Calculated properties

With PBEsol, we obtain for lead substituting for cadmium in monteponite (cadmium monoxide) (1 out of 16) a density of states within about 0.4 eV of the Fermi energy of 0.038 states/eV per atom.
Calculations on rhodium substituting for cobalt in MgLa<sub>2</sub>CoO<sub>6</sub> in R-3, #148 (1 out of 4) with PBEsol yield a density of states within about 0.4 eV of the Fermi energy of 0.414 states/eV per atom, a spin polarisation in the vicinity of the Fermi level of -69.77 %, a total magnetic moment per cell of 4 μ_B and a largest on-site spin moment of 0.675 μ_B.